Relaxed structures from a DFT study of a Si vacancy near the interface of SiO2 on 4H-SiC(1-100)

They can include metastable forms and reference structures, such as a clean host or a free molecule. Learned potentials proposed many of the starting structures, and made any amorphous part.

A periodic cell (C80H4O69Si111, net moment 2 μB), relaxed in HSE06:
264
Lattice="12.3112 0 0 0 10.0772 0 -0.1149 0.7693 25.09" pbc="T T T"
Si 7.654 5.16 0.211
Si 4.556 5.268 0.19
C 7.8 7.063 0.24
C 4.644 7.182 0.18
H 3.06 10.015 0.195
Si 1.505 5.283 0.337
C 1.517 7.173 0.269
Si 10.774 5.135 0.383
C 10.771 7.026 0.401
Si 3.053 2.774 1.129
C 6.104 4.567 1.071
Si 6.204 7.761 1.085
Si 0.009 2.636 1.184
Si 6.127 2.682 1.16
C 0.015 4.524 1.198
C 9.179 4.532 1.16
C 3.063 4.666 1.197
Si -0.004 7.748 1.218
Si 3.089 7.749 1.151
C 3.072 9.617 1.218
C 6.2 9.644 1.187
C 9.222 9.641 1.218
C 12.26 9.626 1.226
Si 9.212 2.686 1.257
Si 9.253 7.745 1.25
Si 4.621 0.193 2.037
C 1.558 2.072 2.041
C 4.577 2.091 2.012
Si 1.527 0.18 2.062
Si 7.694 0.179 2.12
Si 10.751 0.172 2.13
C 7.66 2.076 2.094
C 10.769 2.069 2.1
Si 6.144 5.207 2.893
Si 9.211 5.202 2.947
C 3.091 7.125 2.934
C 6.198 7.107 2.885
Si -0.001 5.188 2.97
Si 3.076 5.237 2.958
C 0.006 7.088 2.978
C 9.26 7.097 3.011
Si 1.539 2.689 3.821
Si 4.596 2.698 3.802
C 1.542 4.577 3.845
C 4.615 4.588 3.811
C 7.673 4.588 3.827
C 10.755 4.586 3.843
Si 1.548 7.731 3.84
Si 4.644 7.742 3.791
C 1.526 9.618 3.839
C 4.624 9.63 3.814
Si 7.678 2.7 3.85
Si 10.768 2.695 3.857
Si 7.713 7.726 3.861
Si 10.805 7.72 3.914
C 7.697 9.614 3.874
C 10.76 9.605 3.886
Si -0.009 0.163 4.738
Si 3.075 0.171 4.702
Si 6.148 0.179 4.719
C -0.004 2.056 4.71
C 3.071 2.065 4.697
C 6.134 2.072 4.698
C 9.225 2.076 4.739
Si 9.229 0.175 4.759
Si 1.535 5.2 5.613
Si 4.618 5.217 5.583
Si 7.691 5.22 5.611
Si 10.769 5.219 5.627
C 1.569 7.09 5.61
C 4.65 7.113 5.568
C 7.734 7.111 5.654
C 10.838 7.108 5.733
Si -0.02 2.663 6.481
Si 3.065 2.693 6.461
Si 6.139 2.699 6.461
Si 9.229 2.698 6.516
C -0.017 4.545 6.472
C 3.079 4.578 6.485
C 6.141 4.585 6.47
C 9.232 4.605 6.515
Si 3.11 7.724 6.462
Si 6.17 7.74 6.486
C -0.013 9.622 6.514
C 3.065 9.616 6.474
C 6.147 9.626 6.487
C 9.222 9.626 6.52
Si 0.123 7.74 6.625
Si 9.279 7.752 6.579
C 1.52 2.067 7.336
C 4.603 2.069 7.321
Si 4.599 10.253 7.349
C 10.764 2.037 7.412
C 7.674 2.079 7.357
Si 10.752 10.195 7.428
Si 1.522 10.265 7.36
Si 7.676 10.263 7.38
Si -0.038 5.151 8.247
Si 6.129 5.224 8.232
C 3.08 7.096 8.232
C 6.152 7.114 8.248
Si 3.062 5.205 8.263
Si 9.241 5.275 8.296
C 9.321 7.217 8.424
Si 1.463 7.755 8.945
Si 1.478 2.663 9.101
Si 4.588 2.702 9.068
Si 7.663 2.717 9.117
C 1.499 4.549 9.12
C 7.666 4.614 9.092
Si 4.615 7.729 9.13
C 1.48 9.632 9.124
C 4.581 9.612 9.111
Si 10.744 2.697 9.173
C 4.609 4.59 9.157
C 10.73 4.588 9.188
Si 7.661 7.767 9.178
C 10.679 9.434 9.204
C 7.652 9.643 9.15
C 10.325 7.908 9.399
C 3.045 2.035 9.889
C 6.101 2.079 9.949
C 9.188 2.073 10.01
Si 3.035 10.22 9.984
Si 6.103 10.274 9.988
C -0.041 2.051 10.07
Si 12.243 10.206 10.057
Si 9.182 10.263 10.051
Si 7.614 5.248 10.836
C 1.42 7.126 10.765
C 10.614 7.245 10.78
Si 1.438 5.237 10.853
Si 10.676 5.303 10.937
C 4.624 7.118 10.912
C 7.624 7.144 10.945
Si 4.617 5.225 10.963
Si 3.001 2.706 11.575
Si 6.038 2.687 11.698
C 2.986 4.599 11.7
Si 3.028 7.706 11.673
Si 12.197 7.773 11.664
Si 9.188 2.701 11.774
C 6.176 4.558 11.841
C 9.097 4.587 11.753
Si 6.122 7.819 11.834
C 3.03 9.572 11.755
C 6.099 9.693 11.755
C 9.179 9.712 11.838
Si -0.051 2.747 11.874
C 12.214 4.655 11.856
Si 9.115 7.843 11.855
C -0.053 9.621 11.858
C 1.576 2.06 12.615
C 4.475 2.108 12.566
C 7.577 2.14 12.62
Si 4.543 10.289 12.627
C 10.711 2.093 12.689
Si 1.532 10.224 12.657
Si 7.61 10.351 12.664
Si 10.731 10.296 12.773
O 8.677 4.955 13.113
O 3.134 6.952 13.138
O 12.078 7.075 13.149
Si 2.904 5.356 13.392
Si 7.135 4.461 13.495
Si -0.003 5.508 13.539
O 6.336 7.528 13.463
O 8.926 7.58 13.488
H 10.662 2.487 13.713
O 2.071 2.551 13.893
O 7.295 2.853 13.859
H 4.571 9.841 14.032
Si 3.708 2.815 14.087
O 1.477 5.284 14.13
O 1.713 9.733 14.192
O 7.571 9.745 14.178
O 3.924 4.445 14.28
Si 7.62 8.119 14.324
O 10.804 9.847 14.348
O 6.609 5.137 14.828
O 11.341 5.1 14.769
O 4.146 2.126 15.452
Si 1.755 9.011 15.634
O 2.79 7.754 15.719
O 7.641 7.849 15.918
O 0.227 8.532 15.919
Si 11.18 9.427 15.871
Si 11.325 4.69 16.336
O 11.021 3.103 16.433
Si 6.097 5.177 16.355
O 5.07 6.428 16.445
O 9.953 8.695 16.593
O 2.274 10.1 16.729
O 11.524 0.629 16.778
Si 3.982 7.546 16.812
Si 4.178 2.865 16.89
O 5.474 3.8 16.925
O 2.948 3.89 17.094
O 0.44 4.942 17.103
O 10.12 5.448 17.078
O 4.62 9.045 17.06
O 7.42 5.276 17.223
Si 8.504 8.367 17.228
Si 11.701 2.046 17.451
O 0.936 2.446 17.693
Si 3.586 10.165 17.69
Si 1.52 3.952 17.823
O 4.17 1.588 17.89
Si 8.787 5.537 17.989
O 7.788 9.649 17.971
O 3.26 7.135 18.207
O 8.668 7.145 18.315
O 11.047 2.146 18.917
O 8.857 4.376 19.135
O 3.206 9.62 19.169
O 1.791 4.358 19.361
Si 3.343 8.045 19.547
Si 8.016 10.214 19.51
O 9.582 9.796 19.659
O 7.886 1.798 19.789
O 4.815 7.792 20.154
Si 8.551 3.268 20.31
O 11.705 8.191 20.381
Si 11.284 2.186 20.519
O 2.088 7.653 20.458
O 7.007 9.327 20.474
Si 10.675 9.398 20.775
Si 1.211 4.362 20.87
O 0.198 3.111 21.005
O 11.529 0.675 21.055
O 9.909 2.824 21.073
O 0.413 5.767 21.063
Si 0.629 7.374 21.082
Si 6.109 8.079 21.074
O 6.937 6.691 21.257
O 7.791 4.202 21.439
O 2.438 4.162 21.947
O 9.7 8.991 21.99
Si 7.809 5.663 22.176
O 9.245 6.445 22.367
O 5.498 8.352 22.538
O 0.657 7.904 22.594
Si 9.397 7.897 23.105
O 2.96 8.972 23.162
Si 2.756 4.511 23.499
Si 4.501 8.929 23.644
O 7.336 5.478 23.731
Si 1.429 8.789 23.679
O 0.787 10.297 23.721
O 4.108 5.417 23.768
O 4.997 10.489 23.772
O 7.677 0.89 23.896
O 10.515 0.858 23.931
O 1.474 5.419 23.927
O 8.034 8.24 23.962
H 10.703 5.495 24.06
O 10.671 8.107 24.088
Si 12.002 1.026 24.6
Si 6.204 1.109 24.587
Si 9.096 1.195 24.642
O 2.876 3.263 24.571
O -0.076 2.643 24.797
O 5.994 2.716 24.773
O 9.106 2.815 24.849

A periodic cell (C80H4O69Si111, net moment 4 μB), relaxed in HSE06:
264
Lattice="12.3112 0 0 0 10.0772 0 -0.1149 0.7693 25.09" pbc="T T T"
Si 7.631 5.17 0.196
Si 4.536 5.281 0.18
C 7.772 7.075 0.204
C 1.5 7.185 0.247
C 4.616 7.194 0.159
H 3.049 10.031 0.183
Si 1.488 5.295 0.324
Si 10.756 5.146 0.364
C 10.75 7.038 0.373
Si 6.105 2.693 1.148
Si 3.036 2.787 1.128
C 9.159 4.542 1.138
C 6.082 4.578 1.059
Si 3.069 7.763 1.134
Si 6.173 7.772 1.058
Si 12.304 2.65 1.168
Si 9.193 2.698 1.237
C -0.002 4.536 1.183
C 3.044 4.679 1.191
Si 9.222 7.758 1.204
Si 12.289 7.761 1.188
C 3.054 9.631 1.206
C 12.244 9.639 1.204
C 6.176 9.655 1.171
C 9.2 9.654 1.192
Si 1.51 0.196 2.046
Si 4.602 0.204 2.031
C 1.539 2.088 2.035
C 4.559 2.103 2.011
Si 7.672 0.191 2.098
Si 10.732 0.187 2.103
C 7.64 2.087 2.075
C 10.752 2.081 2.078
Si 6.117 5.218 2.879
Si 9.187 5.212 2.921
C 3.067 7.139 2.918
C 6.155 7.117 2.852
C 12.295 7.101 2.944
Si 12.291 5.2 2.953
Si 3.055 5.252 2.953
C 9.214 7.108 2.951
Si 1.522 2.707 3.817
Si 4.579 2.71 3.803
Si 7.658 2.706 3.833
Si 10.749 2.704 3.837
C 1.521 4.596 3.843
C 4.593 4.601 3.81
C 7.65 4.594 3.804
C 10.735 4.591 3.818
Si 1.527 7.748 3.813
Si 7.668 7.736 3.805
Si 10.755 7.731 3.832
Si 4.614 7.752 3.786
C 1.51 9.636 3.822
C 4.604 9.641 3.811
C 7.675 9.624 3.85
C 10.744 9.62 3.856
Si -0.022 0.186 4.716
Si 3.055 0.184 4.701
Si 6.132 0.187 4.713
Si 9.21 0.182 4.731
C -0.021 2.08 4.706
C 3.051 2.081 4.702
C 6.119 2.08 4.695
C 9.207 2.076 4.714
Si 1.511 5.227 5.615
Si 4.595 5.228 5.587
Si 7.665 5.226 5.586
Si 10.742 5.22 5.597
C 1.529 7.122 5.586
C 4.607 7.124 5.574
C 7.666 7.119 5.574
C 10.752 7.113 5.602
Si -0.028 2.705 6.476
Si 3.047 2.706 6.472
Si 6.13 2.704 6.462
Si 9.211 2.703 6.485
C 3.057 4.598 6.496
C 6.126 4.593 6.467
C 9.208 4.583 6.474
C 12.273 4.586 6.488
Si 3.066 7.741 6.48
Si 6.142 7.743 6.477
Si -0.024 7.754 6.467
Si 9.214 7.752 6.467
C -0.025 9.635 6.491
C 3.052 9.63 6.48
C 6.138 9.631 6.485
C 9.219 9.635 6.501
C 4.592 2.077 7.327
C 1.5 2.079 7.357
C 7.669 2.076 7.355
C 10.755 2.105 7.389
Si 1.511 10.262 7.374
Si 4.594 10.259 7.355
Si 7.678 10.261 7.376
Si 10.757 10.273 7.378
Si 6.127 5.223 8.237
C 0.171 7.042 8.153
C 9.024 7.043 8.156
Si -0.036 5.21 8.273
Si 3.057 5.223 8.283
Si 9.201 5.209 8.256
C 3.082 7.118 8.269
C 6.145 7.116 8.251
Si 1.498 2.697 9.128
Si 4.596 2.703 9.079
Si 7.661 2.702 9.125
C 7.652 4.581 9.101
Si 4.628 7.732 9.145
C 4.6 9.614 9.122
Si 10.756 2.714 9.19
C 1.498 4.577 9.152
C 4.611 4.592 9.166
C 10.731 4.637 9.217
Si 1.536 7.755 9.159
Si 7.672 7.757 9.181
C 1.509 9.635 9.157
C 7.683 9.635 9.152
C 10.766 9.869 9.181
C 3.059 2.042 9.911
C 6.109 2.066 9.957
C 9.192 2.09 10.029
Si 3.068 10.226 10.01
Si 6.127 10.264 9.994
C 0 2.119 10.118
Si 0.002 10.283 10.098
Si 9.202 10.27 10.07
Si 7.648 5.225 10.845
Si 1.478 5.23 10.915
C 1.515 7.123 10.924
C 4.662 7.11 10.929
Si 4.647 5.216 10.976
Si 10.707 5.231 11.048
C 7.677 7.128 10.96
C 10.688 7.058 11.313
Si 3.037 2.697 11.606
Si 6.066 2.675 11.707
C 3.033 4.584 11.737
Si 9.202 2.675 11.802
C 9.107 4.54 11.787
Si 3.107 7.69 11.773
Si -0.004 7.773 11.828
Si 6.159 7.805 11.839
C 3.073 9.563 11.792
C 6.133 9.677 11.757
Si -0.005 2.752 11.936
C 6.203 4.546 11.852
C -0.038 4.642 11.942
C -0.014 9.631 11.886
C 9.209 9.688 11.86
Si 9.131 7.814 11.957
C 4.515 2.088 12.581
C 7.596 2.119 12.639
Si 4.588 10.278 12.645
C 1.621 2.047 12.657
C 10.736 2.083 12.714
Si 1.574 10.222 12.693
Si 7.631 10.336 12.681
Si 10.759 10.29 12.794
O 8.689 4.954 13.132
O 3.269 6.915 13.223
O 0.02 7.117 13.339
Si 2.99 5.323 13.443
Si 7.151 4.451 13.513
O 6.323 7.527 13.477
Si 0.101 5.51 13.626
O 8.892 7.589 13.581
H 10.665 2.468 13.74
O 2.132 2.515 13.936
O 7.312 2.841 13.871
Si 3.771 2.774 14.116
H 4.623 9.832 14.051
O 1.576 5.214 14.201
O 1.723 9.713 14.223
O 7.547 9.755 14.203
O 4.013 4.397 14.308
Si 7.574 8.131 14.375
O 10.817 9.828 14.365
O 6.633 5.128 14.849
O 11.395 5.119 14.816
O 4.206 2.085 15.482
Si 1.749 9.006 15.671
O 2.772 7.742 15.754
Si 11.165 9.424 15.899
O 7.581 7.865 15.966
O 0.221 8.547 15.978
Si 11.339 4.702 16.378
Si 6.103 5.168 16.372
O 11.016 3.118 16.455
O 5.061 6.409 16.45
O 9.923 8.69 16.595
O 2.282 10.104 16.749
O 11.477 0.636 16.801
Si 3.978 7.528 16.831
Si 4.203 2.841 16.914
O 5.487 3.793 16.956
O 2.955 3.849 17.098
O 0.454 4.935 17.147
O 10.131 5.467 17.109
O 4.619 9.025 17.079
O 7.426 5.281 17.241
Si 8.48 8.374 17.253
Si 11.685 2.051 17.47
O 0.926 2.427 17.704
Si 3.594 10.153 17.71
Si 1.533 3.924 17.839
O 4.189 1.57 17.921
Si 8.79 5.547 18.011
O 7.769 9.661 17.986
O 3.262 7.112 18.226
O 8.659 7.154 18.34
O 11.033 2.165 18.934
O 8.863 4.381 19.152
O 3.2 9.606 19.184
O 1.811 4.325 19.376
Si 8.011 10.223 19.52
Si 3.342 8.031 19.558
O 9.581 9.807 19.644
O 7.88 1.804 19.798
O 4.819 7.789 20.153
Si 8.547 3.269 20.321
O 11.703 8.189 20.362
Si 11.274 2.187 20.535
O 2.089 7.64 20.47
O 7.008 9.333 20.487
Si 10.672 9.396 20.758
Si 1.209 4.353 20.873
O 0.19 3.109 21.022
O 0.407 5.76 21.048
O 11.525 0.671 21.052
O 9.899 2.82 21.095
Si 0.621 7.367 21.072
Si 6.107 8.083 21.076
O 6.931 6.694 21.253
O 7.773 4.198 21.441
O 2.434 4.157 21.95
O 9.687 8.982 21.96
Si 7.795 5.661 22.171
O 9.236 6.435 22.358
O 5.485 8.356 22.534
O 0.635 7.904 22.583
Si 9.378 7.896 23.079
O 2.939 8.984 23.135
Si 2.745 4.514 23.498
Si 4.477 8.939 23.625
O 7.314 5.478 23.721
Si 1.411 8.798 23.658
O 0.766 10.305 23.699
O 4.095 5.423 23.762
O 4.974 10.5 23.754
O 7.653 0.904 23.878
O 10.497 0.873 23.911
O 1.462 5.425 23.917
O 8.007 8.241 23.922
H 10.692 5.5 24.043
O 10.651 8.115 24.06
Si 11.986 1.04 24.579
Si 6.179 1.121 24.57
Si 9.075 1.21 24.619
O 2.864 3.269 24.572
O -0.088 2.655 24.78
O 5.965 2.728 24.761
O 9.085 2.829 24.828

A periodic cell (C80H4O69Si111, charge -1, net moment 3 μB), relaxed in HSE06:
264
Lattice="12.3112 0 0 0 10.0772 0 -0.1149 0.7693 25.09" pbc="T T T"
Si 7.632 5.169 0.202
Si 4.535 5.28 0.187
C 7.773 7.074 0.207
C 4.616 7.194 0.162
H 3.048 10.032 0.187
Si 1.487 5.295 0.331
C 1.5 7.185 0.251
Si 10.755 5.146 0.372
C 10.75 7.038 0.377
Si 3.035 2.785 1.135
C 9.158 4.542 1.141
C 6.082 4.577 1.061
Si 3.068 7.763 1.143
Si 6.174 7.771 1.067
Si 12.303 2.649 1.175
Si 6.105 2.692 1.154
Si 9.193 2.697 1.244
C -0.003 4.536 1.186
C 3.043 4.679 1.194
Si 9.222 7.757 1.212
Si 12.288 7.76 1.197
C 3.054 9.631 1.209
C 12.243 9.639 1.208
C 6.176 9.655 1.175
C 9.2 9.653 1.196
Si 4.601 0.203 2.039
C 1.538 2.087 2.038
C 4.558 2.102 2.013
Si 1.509 0.195 2.055
Si 7.673 0.19 2.107
Si 10.731 0.186 2.113
C 7.64 2.086 2.078
C 10.751 2.08 2.081
Si 6.118 5.217 2.888
Si 9.187 5.212 2.93
C 3.066 7.138 2.92
C 6.155 7.116 2.856
C 12.294 7.101 2.947
Si 12.29 5.2 2.962
Si 3.053 5.251 2.961
C 9.214 7.107 2.953
Si 1.52 2.707 3.825
Si 4.578 2.71 3.81
Si 7.659 2.706 3.841
Si 10.748 2.703 3.845
C 1.519 4.596 3.847
C 4.593 4.6 3.812
C 7.65 4.593 3.809
C 10.734 4.59 3.82
Si 1.524 7.747 3.826
Si 7.669 7.734 3.818
Si 10.754 7.729 3.845
Si 4.613 7.751 3.794
C 1.509 9.635 3.825
C 4.603 9.64 3.813
C 7.675 9.623 3.854
C 10.743 9.619 3.86
Si 3.054 0.183 4.709
Si 6.132 0.185 4.721
Si 9.211 0.179 4.745
Si 12.287 0.183 4.73
C -0.022 2.079 4.708
C 3.05 2.08 4.703
C 6.119 2.079 4.696
C 9.206 2.075 4.717
Si 1.506 5.23 5.626
Si 4.594 5.228 5.594
Si 7.669 5.229 5.598
Si 10.741 5.223 5.607
C 1.523 7.123 5.59
C 4.606 7.123 5.577
C 7.671 7.119 5.58
C 10.751 7.112 5.604
Si 3.044 2.705 6.478
Si 6.131 2.703 6.468
Si 9.217 2.702 6.495
Si 12.277 2.704 6.486
C 3.055 4.596 6.497
C 6.126 4.591 6.469
C 9.21 4.584 6.481
C 12.27 4.586 6.494
Si 3.061 7.738 6.488
Si 6.145 7.74 6.484
Si 9.222 7.744 6.5
Si 12.28 7.745 6.499
C -0.025 9.63 6.493
C 3.051 9.629 6.481
C 6.137 9.63 6.487
C 9.218 9.63 6.504
C 4.592 2.076 7.326
C 1.499 2.076 7.357
C 7.669 2.075 7.354
C 10.754 2.088 7.387
Si 10.757 10.249 7.406
Si 1.506 10.258 7.379
Si 4.593 10.256 7.358
Si 7.682 10.256 7.38
Si 6.131 5.226 8.24
C 0.11 7.059 8.188
C 9.082 7.06 8.191
Si 3.051 5.226 8.287
Si 9.218 5.229 8.269
Si 12.257 5.23 8.285
C 3.075 7.119 8.272
C 6.145 7.117 8.254
Si 1.488 2.695 9.129
Si 4.596 2.703 9.079
Si 7.668 2.702 9.126
C 1.492 4.578 9.149
C 7.658 4.583 9.099
Si 4.625 7.729 9.142
C 4.599 9.613 9.122
Si 10.755 2.696 9.189
C 4.61 4.591 9.164
C 10.731 4.603 9.216
Si 1.506 7.746 9.152
Si 7.697 7.748 9.17
C 1.508 9.63 9.156
C 7.682 9.63 9.15
C 10.766 9.781 9.18
C 3.057 2.04 9.906
C 6.109 2.064 9.953
C 9.19 2.074 10.024
Si 3.062 10.222 10.004
Si 6.132 10.26 9.989
C 0 2.1 10.114
Si 9.224 10.247 10.052
Si -0.021 10.257 10.083
Si 7.651 5.229 10.84
Si 1.475 5.231 10.909
C 1.515 7.121 10.922
C 4.658 7.109 10.928
Si 4.647 5.216 10.973
Si 10.707 5.25 11.024
C 7.669 7.127 10.954
C 10.688 7.074 11.238
Si 3.033 2.694 11.599
Si 6.067 2.672 11.701
C 3.032 4.58 11.733
Si 9.203 2.675 11.788
C 6.203 4.544 11.848
C 9.111 4.543 11.779
Si 3.1 7.686 11.766
Si -0.027 7.762 11.808
Si 6.161 7.802 11.83
C 3.072 9.561 11.789
C 6.133 9.675 11.754
Si -0.009 2.749 11.921
C -0.042 4.641 11.932
Si 9.15 7.81 11.914
C -0.017 9.624 11.884
C 9.21 9.688 11.853
C 1.618 2.044 12.649
C 4.515 2.086 12.576
C 7.596 2.118 12.632
Si 4.588 10.275 12.637
C 10.735 2.081 12.706
Si 1.567 10.218 12.68
Si 7.639 10.333 12.668
Si 10.758 10.286 12.779
O 8.692 4.943 13.132
O 3.267 6.912 13.222
O 0.03 7.118 13.333
Si 2.985 5.32 13.435
Si 7.153 4.445 13.501
O 6.329 7.524 13.473
Si 0.101 5.514 13.608
O 8.906 7.584 13.552
H 10.665 2.47 13.73
O 2.13 2.509 13.933
O 7.309 2.836 13.869
H 4.623 9.832 14.045
Si 3.767 2.771 14.104
O 1.572 5.206 14.197
O 1.725 9.722 14.219
O 7.559 9.751 14.194
O 4.006 4.394 14.31
Si 7.593 8.126 14.347
O 10.816 9.837 14.364
O 6.634 5.121 14.842
O 11.399 5.123 14.812
O 4.199 2.086 15.478
Si 1.751 9.009 15.658
O 2.776 7.745 15.752
O 7.601 7.86 15.947
Si 11.17 9.428 15.887
O 0.226 8.551 15.978
Si 11.344 4.704 16.367
Si 6.105 5.165 16.359
O 11.022 3.119 16.453
O 5.066 6.41 16.451
O 9.936 8.693 16.601
O 2.285 10.102 16.746
O 11.482 0.636 16.802
Si 3.981 7.529 16.823
Si 4.202 2.842 16.904
O 5.486 3.794 16.954
O 2.957 3.852 17.105
O 10.134 5.463 17.107
O 4.624 9.026 17.079
O 0.453 4.936 17.151
O 7.425 5.276 17.237
Si 8.486 8.371 17.236
Si 11.688 2.051 17.465
O 0.928 2.429 17.711
Si 3.597 10.154 17.702
Si 1.533 3.926 17.839
O 4.191 1.572 17.917
Si 8.79 5.546 18
O 7.774 9.656 17.98
O 3.265 7.114 18.221
O 8.659 7.153 18.33
O 11.034 2.166 18.931
O 8.861 4.382 19.148
O 3.205 9.609 19.179
O 1.811 4.328 19.379
Si 8.011 10.22 19.512
Si 3.344 8.034 19.552
O 9.581 9.808 19.647
O 7.88 1.803 19.793
O 4.819 7.788 20.151
Si 8.545 3.27 20.316
O 11.704 8.192 20.364
Si 11.273 2.19 20.531
O 2.089 7.644 20.464
O 7.007 9.332 20.483
Si 10.672 9.398 20.761
Si 1.209 4.356 20.876
O 0.187 3.113 21.021
O 0.409 5.764 21.049
O 11.524 0.674 21.052
O 9.897 2.822 21.09
Si 0.624 7.372 21.074
Si 6.105 8.084 21.077
O 6.928 6.694 21.255
O 7.773 4.2 21.437
O 2.432 4.159 21.955
O 9.688 8.982 21.963
Si 7.795 5.662 22.173
O 9.236 6.438 22.353
O 5.48 8.359 22.532
O 0.64 7.909 22.582
Si 9.378 7.895 23.084
O 2.94 8.988 23.139
Si 2.743 4.517 23.506
Si 4.477 8.94 23.633
O 7.318 5.478 23.723
Si 1.412 8.8 23.666
O 0.764 10.306 23.701
O 4.093 5.425 23.764
O 4.978 10.5 23.756
O 7.654 0.903 23.882
O 10.496 0.873 23.915
O 1.46 5.428 23.92
O 8.005 8.237 23.921
H 10.689 5.504 24.049
O 10.652 8.114 24.062
Si 11.984 1.039 24.588
Si 6.18 1.12 24.579
Si 9.075 1.209 24.628
O 2.862 3.27 24.574
O -0.089 2.655 24.783
O 5.966 2.727 24.764
O 9.085 2.829 24.831
